First-principles data

| Formula | Symmetry | Method | Remark | DOS near E_F (about ±0.2 eV) [states/eV per atom] |
|---|---|---|---|---|
| rhombohedral Zn4PbS4Te | R3m, No. 160 | r2SCAN meta-GGA | - | 0.136 |
| tetragonal Nb2HfN | P4/nmm, No. 129 | r2SCAN+SOC | doubtful: the average over energy may be far from the value at the Fermi level itself, and can even change the other way | 0.748 |